According to r²SCAN, the (0 1 0) surface plane of monoclinic In4GaAs3Sb2 (space group Cm) (4.4 Å film) has a mean distance to the nearest neighbour of 2.570 Å, a distance between the film's outermost nuclei of 3.368 Å and a shortest distance between two atoms of 2.393 Å.
At the PBEsol level, a neutral Nb vacancy in Ba3Nb4O12 (space group Im-3m) (38-atom cell, from the pure elements) shows a formation energy of 7.9 eV.
At the optPBE-vdW level, neutral potassium on the cesium site in orthorhombic CsKCdSn (space group Amm2) (32-atom cell, from the pure elements) (remark: doubtful: it includes the strain energy of another functional's geometry) shows a formation energy of 0.0 eV.
According to PBEsol, MgAgAs-type ErNiSb has a density of states within about 0.4 eV of the Fermi level of 1.830 states/eV per atom, a spin polarisation near the Fermi level of -84.45 % and a largest spin moment on one atom of 2.659 μB.
According to PBEsol, a neutral Te vacancy (site 3 of 3) in a sheet of Bi2Te3 (30-atom cell, Bi-rich) has a formation energy of 1.0 eV.
According to r²SCAN, an aluminum dopant on a germanium site (site 6 of 8) in triclinic SnGe8Si3 (space group P1) (1 in 16) has a substitution energy of 0.4 eV.
According to PBEsol, a zirconium dopant on a titanium site in tetragonal Ti2In5 (space group P4/mbm) (12.5% Zr) has a density of states within about 0.4 eV of the Fermi level of 0.658 states/eV per atom.
According to r²SCAN, a silicon dopant on a phosphorus site in monoclinic SrRuP2O8 (space group C2/m) (1 in 6) has a lattice constant a of 7.995 Å, a lattice constant b of 5.235 Å, a lattice constant c of 7.422 Å, a mean distance from the doped site to its 4 nearest neighbours of 1.623 Å and a change in volume per atom of 0.715 %.
At the PBEsol level, cubic Ta5V3Mo4Os4 (space group P-43m) shows a formation energy of -0.3 eV per atom.
According to r²SCAN, Sb substituting for P (6-fold site) in WP2 (space group C2/m) (1 in 24) has a density of states within about 0.4 eV of the Fermi level of 0.314 states/eV per atom.
At the SCAN0 level, pyrochlore Gd2Ti2O7 shows a calculated widest gap near the Fermi level of 5.532 eV, a calculated gap between filled and empty levels of 5.532 eV and a largest spin moment on one atom of 6.860 μB. As measured, it has a band gap of 3.5 eV (cubic pyrochlore) and an ordered moment of 1.9 μB (pyrochlore, for Gd, 0.25 K, less ordered Gd sublattice (1/4 of sites), 4-k model, neutron diffraction).
According to BEEF-vdW, Pd substituting for Cu in Co3Cu (space group P-6m2) (25% Pd) has a density of states within about 0.4 eV of the Fermi level of 0.941 states/eV per atom, a spin polarisation near the Fermi level of -65.26 %, a net spin moment of the cell of 19.92 μB and a largest spin moment on one atom of 1.760 μB.
According to r²SCAN, a (100)-cut slab of Ba2SrS3 (about 11 Å thick ({110} on the underlying cubic axes)) has an electron affinity of 1.8 eV.
At the PBEsol level, the (1 0 0) surface plane of orthorhombic WMoC (space group Pca2_1) (6.0 Å film) shows a density of states within about 0.2 eV of the Fermi level of 0.689 states/eV per atom.
According to SOGGA, CaZnIn4 (space group Cmcm) (remark: doubtful: it includes the strain energy of another functional's geometry) has a formation energy of -0.2 eV per atom.
According to PBEsol, the (11-20) surface plane of rhombohedral SrCoGe2 (space group R-3m) (8.0 Å film) (remark: doubtful) has a largest spin moment on one atom of 0.000 μB and a spin polarisation near the Fermi level of -1.51 %.
At the r²SCAN level, a (100)-cut slab of Ca3Mg2Zn2 (about 11 Å thick (on the ordered crystal's own axes), with Cd for the outermost Mg) shows a calculated band gap of 0.0 eV.
According to r²SCAN, the (11-20) surface plane of trigonal LiLuTe2 (space group P-3m1) (8.4 Å film) has a surface energy of 0.6 J/m².
According to EV93, a neutral Co vacancy (site 2 of 6) in TiTaW2Co12 (space group Amm2) (32-atom cell) has a density of states within about 0.4 eV of the Fermi level of 0.981 states/eV per atom.
According to vdW-DF-cx, tetragonal Hf3Si2 (space group P4/mbm) has a density of states within about 0.4 eV of the Fermi level of 0.664 states/eV per atom.
According to PBEsol, triclinic Ga7CuTe9 (space group P1) (far pair) (remark: doubtful: the cells may differ in a second way, such as a distortion that only some of them made, so their differences needn't come from the stated change) has an interaction energy of the pair (negative for attraction) of -1.562 eV.
According to BEEF-vdW, tetragonal VCo6Ge (space group P4/mmm) (remark: doubtful) has a density of states within about 0.4 eV of the Fermi level of 1.298 states/eV per atom, a spin polarisation near the Fermi level of -48.51 % and a largest spin moment on one atom of 1.380 μB.
According to r2SCAN+SOC, an indium dopant on a tin site (site 2 of 3) in triclinic SnGe (space group P-1) (1 in 12) has a density of states within about 0.4 eV of the Fermi level of 0.174 states/eV per atom.
According to optPBE-vdW, monoclinic HfVS2Se2 (space group Cm) (remark: doubtful: it includes the strain energy of another functional's geometry) has a formation energy of -1.2 eV per atom.